Calculated properties

Compound, Space group, System, lab value, Theory, Remark, ΔHf [eV/atom]
Ge2BiSbTe5, "P1, triclinic", P1 order with 33% unlike pairs, -, r2SCAN+SOC, doubtful: it includes the strain energy of another functional's geometry, -0.05
MnFe2O4, Fd-3m, -, "formation enthalpy = -1226 kJ/mol (cubic, 298 K)", DFT (r2SCAN), doubtful: it includes the strain energy of another functional's geometry, -1.46
PdCoSi, "Amm2, orthorhombic", -, -, revPBE, doubtful: it includes the strain energy of another functional's geometry, -0.34
SnSi5C4Ge2, Cm, -, -, DFT (PBEsol), -, 0.36
SnAu3, "I4/mmm, tetragonal", -, -, AM05, doubtful: it includes the strain energy of another functional's geometry, -0.06
W2MoS9, "Cmmm, orthorhombic", -, -, DFT (PBE), -, -0.06
LaBi2, "Cmce, orthorhombic", -, -, PW91, -, -0.72
LaSrBi, "Imm2, orthorhombic", -, -, WC, doubtful: it includes the strain energy of another functional's geometry, -0.69
In2AsSb, "P3m1, trigonal", -, -, DFT (PBEsol), -, -0.10
CrTaTe4, "P2/m, monoclinic", -, -, DFT-LDA, -, -0.19
Ba2SrSn3O9, "Cmmm, orthorhombic", -, -, DFT (PBE), -, -2.16
MgCd2SnS4, "P3m1, trigonal", -, -, DFT (PBEsol), -, -0.68
Ga5P4As, "R3m, rhombohedral", -, -, DFT (PBEsol), doubtful: it includes the strain energy of another functional's geometry, -0.37
HfSn2STe4Se, -, sheet, -, DFT (PBE), -, -0.43
Sr2Zr2O3S3, Pmmm, -, -, SevenNet-0 (machine-learned potential), -, -2.33
Co2AuCu3Sn6, "P312, trigonal", -, -, DFT (PBEsol), -, -0.10
BaCaMn2O6, "P4/mmm, tetragonal", -, -, WC, not the ground state; doubtful: it includes the strain energy of another functional's geometry, -2.41
Zn4SnSe4Te, R3m, -, -, rev-vdW-DF2, -, -0.39
CaAl2HfO6, "R32, rhombohedral", -, -, r2SCAN+rVV10, -, -3.41
SnTiO2Te, Pmm2, -, -, DFT (PBEsol), doubtful: it includes the strain energy of another functional's geometry, -1.45
WZrS4, C2, -, -, MACE-MPA-0 (machine-learned potential), -, -0.68
MnCoB2, "Pmn2_1, orthorhombic", -, -, SevenNet-l3i5 (machine-learned potential), -, -0.43
HfPtTe4, "P2/m, monoclinic", -, -, SCAN, doubtful: it includes the strain energy of another functional's geometry, -0.55
Co2ZrSi2, "I4/mmm, tetragonal", -, -, DFT (r2SCAN), doubtful: it includes the strain energy of another functional's geometry, -0.76